We ran DFT-PBEsol on Al9CuAgIr (P4mm) (under biaxial strain of +0.75% in the (001) plane) and found that its DOS near E_F (about ±0.4 eV) is 0.346 states/eV per atom and its avg. in-plane stress (+ = tension) is 1.291 GPa.
When MgPbS2 (R3m) is calculated with DFT (LDA), the mean atomic volume is 26.9 Å^3/atom.
When InAl4N5 (R-3m) (-1.5% biaxial strain in the (0001) plane) is calculated with mBJ (remark: doubtful), the electron effective mass is 0.50 mₑ.
When Pt2Co2SiGe3 (Pm) is calculated with DFT-r2SCAN, the mean atomic volume is 14.3 Å^3/atom.
When Ba2OI2 (Cmmm) is calculated with DFT-PBEsol, the mean atomic volume is 35.0 Å^3/atom.
We ran Tersoff (force field) on zinc-blende GaN (F-43m) (-2.4% biaxial strain in the (110) plane) and found that its strain energy is 16.43 meV per atom and its avg. in-plane stress (+ = tension) is -9.832 GPa.
We ran SCAN on SnTlLiSb2 (P-4m2) (remark: doubtful: it includes the strain energy of another functional's geometry) and found that its formation energy from the elements is -0.05 eV/atom.
We ran DFT-PBE on ordered BaZr0.5Ti0.5O3 (P4/mmm) (under biaxial strain of -2.25% in the (001) plane) and found that its electron effective mass is 0.61 mₑ.
We ran TPSS on NiTi (Pmma) (at 9 GPa) and found that its DOS near E_F (about ±0.2 eV) is 1.023 states/eV per atom, its average v_F is 2.825 10⁵ m/s and its enthalpy difference with respect to the CsCl-type structure is -33.75 meV per atom.
We ran PET-OMAD-S (machine-learned potential) on cubic TaSrO3 and found that its mean atomic volume is 13.0 Å^3/atom.
When ordered Ga0.5Al0.5P (Pmn21) is calculated with r2SCAN+D4, the aggregate shear-wave velocity V_S is 4.098 km s⁻¹ and the Debye temperature from elastic wave velocities is 497.3 K.
When ordered W0.5Mo0.5B2 (P63mc) is calculated with DFT-PBE (remark: doubtful: it includes the strain energy of another functional's geometry), the total energy minus that of the P-3m1 configuration in which 14% of pairs are unlike is -0.424 meV per atom.
When NbAlC2 (P63mc) (lattice parameters set to GaNbC2 values) is calculated with DFT-PBE, the electron effective mass is 0.36 mₑ.
When CaMgW2Se8 (I-4) is calculated with DFT-PBEsol, the mean atomic volume is 26.0 Å^3/atom.
We ran Stillinger-Weber (force field) on ordered Cd0.5Zn0.5S0.5Se0.5 (P3m1) (-0.8% strain applied along the [0001] axis) and found that its strain energy is 0.488 meV per atom and its uniaxial stress (tension positive) is -0.819 GPa.
When CdZn2O3 (Imm2) (-1.5% biaxial strain in the (001) plane) is calculated with PET-MAD-S 1.6 (machine-learned potential), the lowest zone-centre optic mode frequency (negative when imaginary) is 73.36 cm-1.
When ZrSi5Ge6 (P3m1) is calculated with PET-OMat-S (machine-learned potential) (remark: without LO-TO splitting), the highest Γ-point phonon frequency is 388 cm-1.
We ran MACE-MPA-0 (machine-learned potential) on VTa2C3 (P-3m1) (-0.8% strain applied along the [0001] axis) and found that its mean atomic volume is 10.5 Å^3/atom.
We ran DFT-PBE on Sn2GaAgO6 (R3) and found that its mean atomic volume is 12.4 Å^3/atom.
When RbScRu2O6 (I-42m) is calculated with SevenNet-l3i5 (machine-learned potential), the formation energy from the elements is -1.47 eV/atom.
When InZnNiSb (P3m1) is calculated with DFT-PBEsol, the DOS near E_F (about ±0.2 eV) is 0.397 states/eV per atom and the average v_F is 7.668 10⁵ m/s.
We ran DFT-PBE on HgLiP (F-43m) (under biaxial strain of +2% in the (111) plane) and found that its lowest zone-centre optic mode frequency (negative when imaginary) is 120.6 cm-1.
We ran PBE+D3(BJ) on ordered NbW0.5Mo0.5Se4 (Pmm2) (-2.25% uniaxial deformation along [001], cell otherwise fixed) and found that its strain energy is 5.792 meV per atom and its uniaxial stress (tension positive) is -4.028 GPa.
When YScInN3 (P3m1) is calculated with HSEsol, the theoretical E_g^dir is 3.125 eV.